Simulation summary

TiN(111), with a full layer of O in the places of the next N, and H on one O in three, carrying the product of O-H* + Mo(NMe2)4 → O-Mo(NMe2)3* + HNMe2, H2 adsorbed, 0.93 nm² supercell
functional: optB88-vdW//r²SCAN+rVV10
remark: not checked against measurements; the precursor's own reaction is doubtful
adsorption energy for molecular (undissociated) adsorption, negative if favorable: -0.16 eV

bare amorphous HfO2, bis(ethylcyclopentadienyl)ruthenium adsorbed on a full inhibitor layer of aniline (bound by aniline → C6H6N* + H*; 1.7 per nm²), 1.19 nm² cell
functional: r²SCAN+rVV10
remark: not checked against measurements; crowded by its periodic images; one patch of a glass that a learned potential made
adsorption energy for molecular (undissociated) adsorption, negative if favorable: -1.03 eV

clean (111) surface of copper, tricarbonyl(trimethylenemethane)ruthenium adsorbed on a full inhibitor layer of (dimethylamino)dimethyl(octyl)silane (bound by SiMe2(nOct)(NMe2) → SiC12H28N* + ½ H2; 1.3 per nm²), 1.48 nm² supercell
functional: optB88-vdW//r²SCAN+rVV10
remark: not checked against measurements
adsorption energy for molecular (undissociated) adsorption, negative if favorable: -0.75 eV

amorphous SiO2 with 4.1 OH per nm², bis(ethylcyclopentadienyl)ruthenium adsorbed on a full inhibitor layer of phenol (bound by phenol + OH* → C6H5O* + H2O; 4.1 per nm²), less one molecule per cell,, 1.45 nm² cell
functional: HSE06-D3(BJ)//r²SCAN+rVV10
remark: not checked against measurements; one patch of a glass that a learned potential made; the slab has a lower form
adsorption energy for molecular (undissociated) adsorption, negative if favorable: -0.94 eV

W(110), with half a layer of O in threefold hollows (2×1), MoO2Cl2 adsorbed on a full inhibitor layer of aniline (bound by aniline → C6H6N* + ½ H2; 3.5 per nm²), less one molecule per cell,, 1.70 nm² cell
functional: optB88-vdW//r²SCAN+rVV10
remark: not checked against measurements
adsorption energy for molecular (undissociated) adsorption, negative if favorable: -2.31 eV

ruthenium (0001) surface with an ordered (2×2) oxygen adlayer in hcp hollows at 1/4 monolayer coverage, tricarbonyl(trimethylenemethane)ruthenium adsorbed on a full inhibitor layer of aniline (bound by aniline → C6H6N* + ½ H2; 4.0 per nm²), 1.76 nm² supercell
functional: r²SCAN+rVV10
remark: not checked against measurements
adsorption energy for molecular (undissociated) adsorption, negative if favorable: -0.54 eV